DFT results

When manganese cobalt gallium nitride (Mn₃Co₃Ga₂N₂) (Pmmm) is calculated with PET-OMat-S (machine-learned potential), the K_0 is 165 GPa. When barium iron niobium oxide (Ba₂FeNbO₆) (P4/mmm) is calculated with r²SCAN (remark: not the ground state; doubtful: it includes the strain energy of another functional's geometry), the formation energy is -2.8 eV/atom.